Crystal; Space group; Functional; Shortest Ni–X distance (X in the first shell) [angstrom]; Maximum first-shell bond length around nickel [angstrom]
FeCo2Pt4Ni; P2/m, #10; DFT (PBEsol); 2.627; 2.671